DFT results

When a two-dimensional structure of SnHgTeSe (uniaxial ΔL/L$_{0}$ = +0.75% along the in-plane direction orthogonal to a shortest lattice vector) is calculated with LDA (remark: doubtful: the k-mesh, or the interpolation on it, may be too coarse), the density of states N(E) averaged over approximately E$_{F}$ ± 0.2 eV is 0.376 states/eV per atom.